| Crystal | Case | Theory | Remark | C 1s CLS (ref.: C bonded to 3 H and 1 Si in BDMADMS gas) [eV] | Initial-state contribution to the C 1s core-level shift relative to C bonded to 3 H and Si in gas-phase SiMe2(NMe2)2 [eV] | Core-hole screening component of the C 1s XPS chemical shift (relative to C with 3 H and one Si as bonded neighbors in SiMe2(NMe2)2 vapor) [eV] |
|---|---|---|---|---|---|---|
| α-cristobalite SiO₂(101) surface with 4.9 single silanol groups per nm² | C atom (in C2H6Si; bonded to 3 H and Si; one of 2 alike) of the adsorbed product of the step O-SiMe2(NMe2)* + H → O-SiMe2* + HNMe2 (earlier: SiMe2(NMe2)2 binds at O-H and loses NMe2 as HNMe2), coverage 0.61 per nm² | r²SCAN ΔSCF on r²SCAN+rVV10 geometries | not checked against measurements; the product may have lower forms | 0.42 | 0.95 | -0.53 |